HSE06 predicts that the C_Si defect near the SiO<sub>2</sub>/4H-SiC(11-20) interface after nitridation of the SiO<sub>2</sub> (0.9 Å into the 4H-SiC from interface 1, at a site bonded to 1 C + 2 N + 1 O) (remark: one site in one model; one charge is only metastable; this method missed its lab check) has a vertical transition level for charge +2 to +1 above the VBM of 4H-SiC of -0.11 eV, an E<sub>relax</sub> after vertical transition (+2 → +1) of 0.32 eV and a ΔQ = (Σ m<sub>i</sub> ΔR_i²)^½ between charge states +2 and +1 of 1.0 amu^½ Å.